- an O vacancy near the interface of amorphous SiO2 on monolayer MoS2, 3.5 Å into the amorphous SiO2 from interface 2, at a site bonded to 2 Si: r²SCAN+rVV10 (remark: one site in one model; shallow levels aren't counted; includes a wider rearrangement of the stack) lowest-energy charge state when the Fermi level lies at the monolayer MoS2 valence-band edge 2 e, ground-state defect charge q with ε_F at the monolayer MoS2 conduction-band minimum 0.00 e
- O-Hf2 dangling bond near the amorphous-HfO2/monolayer-MoS2 heterointerface, 1.5 Å into the a-HfO2 from interface 2: TASK (remark: one site in one model; shallow levels aren't counted) lowest-energy charge state when the Fermi level lies at the monolayer MoS2 valence-band edge 1 e, ground-state defect charge q with ε_F at the monolayer MoS2 conduction-band minimum -1 e
- (V_O + H) near the interface of monolayer MoS2 with an overlying amorphous Al2O3 film, 1.5 Å into the a-Al2O3 from interface 1: HISS (remark: one site in one model; shallow levels aren't counted; the passivant doesn't stay bonded at the defect; includes a wider rearrangement of the stack; its depth differs with its charge) lowest-energy charge state when the Fermi level lies at the monolayer MoS2 valence-band edge 3 e, ground-state defect charge q with ε_F at the monolayer MoS2 conduction-band minimum 1 e